LDA run on Sc2InN3 [P4/nmm, No. 129] finished: calculated energy gap = 0.2 eV
PBEsol run on ordered Ta0.5Nb0.5Ru2Rh [P4/mmm, No. 123], W_Nb defect, 1 out of 4 finished: substitutional energy = 0.5 eV
vdW-DF-cx run on NbCo2Cu [Fm-3m], Ni substituting for Cu, 1 in 8 (remark: doubtful: it includes the strain energy of another functional's geometry) finished: substitutional energy = 0.0 eV
PBEsol run on Ti3Si5C8 [Cm], Al substituting for Si (site 5 of 5), 1 in 10 finished: substitutional energy = 1.5 eV